Simulation summary

compound & space group & functional & magnetic moment [μB per atom] \\
\hline
ScAu2Ga & Cmcm, No. 63 & r²SCAN & 0.00 \\